{"compound": "orthorhombic N1 S3 Sm3", "space_group": "Pnma", "system": "H at an interstitial site", "method": "the study of a defect in HSE06 (with r²SCAN's lattice and size correction)", "HSE06 defect formation energy of interstitial hydrogen in the +1 charge state (Fermi level at the VBM, H2 gas reservoir) [eV]": -1.24}
{"compound": "orthorhombic Al1 In1 N2", "space_group": "Pna21", "system": "H at an interstitial site", "method": "the study of a defect in HSE06 (with r²SCAN's lattice and size correction)", "HSE06 defect formation energy of interstitial hydrogen in the +1 charge state (Fermi level at the VBM, H2 gas reservoir) [eV]": -0.58}
{"compound": "tetragonal Ag2 Cd1 Sn1 Te4", "space_group": "I-42m", "system": "H at an interstitial site", "method": "the study of a defect in HSE06 (with r²SCAN's lattice and size correction)", "HSE06 defect formation energy of interstitial hydrogen in the +1 charge state (Fermi level at the VBM, H2 gas reservoir) [eV]": 1.10}
{"compound": "AgCuHgSnTe4", "space_group": "I-4", "system": "interstitial H", "method": "the study of a defect in HSE06 (with r²SCAN's lattice and size correction)", "HSE06 defect formation energy of interstitial hydrogen in the +1 charge state (Fermi level at the VBM, H2 gas reservoir) [eV]": 1.21}